Simulation summary

SiGe (space group P21/m), neutral Ge vacancy (site 1 of 3), 48-atom cell / HSE06 / calculated maximum gap around the Fermi energy 0.203 eV / calculated energy of the lowest unoccupied state relative to the highest occupied state 0.000 eV [experiment: Si0.5Ge0.5 (alloy, amorphous): optical gap = 1.43 eV (film, hydrogenated a-Si,Ge:H, about 50 at.% Ge, magnetron sputtered, Tauc plot)]